First-principles data

rev-vdW-DF2 predicts that an ordered monolayer of the alcohol C4H10O (R-OH → RO* + H*, R = butyl, H* on a surface anion) on clean (0001) facet of α-phase Al2O3 (surface density 2.56 molecules per nm², 1 in each cell) (remark: this kind of calculation missed its lab check; such tilts were far too large) has a tilt angle of the tails relative to the surface normal of 102 deg.

rev-vdW-DF2 gives an ordered monolayer of the phosphonic acid C6H7O3P (R-PO(OH)2 → RPO3* + H2, R = phenyl) on pristine Cu(111) (surface density 3.64 molecules per nm², 1 in each cell) (remark: this kind of calculation missed its lab check; such tilts were far too large) a tilt angle of the tails relative to the surface normal of 24 deg.